Formula & Case & Method & Remark & log10(R_Ru(0001)/R_SiO$_2$) for uptake at 150 °C & log10(R_Ru(0001)/R_SiO$_2$) for uptake at 250 °C & log10(R_Ru(0001)/R_SiO$_2$) for uptake at 350 °C \\
\hline
clean ruthenium (0001) versus OH-terminated amorphous SiO$_2$ (4.1 OH/nm²) & initial uptake of bis(cyclopentadienyl)ruthenium after the inhibitor acetylacetone (enol) (100 Pa; a layer with a one-molecule gap in each cell wherever it stays), gas-phase precursor at a pressure of 10 Pa & transition-state theory on optB88-vdW//r²SCAN+rVV10 (no better than guessing on published processes) & r2SCAN+rVV10 missed its lab check on sticking probabilities; first steps on ideal surfaces, not a film's selectivity; one patch of a glass that a learned potential made; the slab has a lower form; this approach missed its lab check on selectivity; uptake on Ru(0001) may be too high & 14.4 & 11.3 & 8.9 \\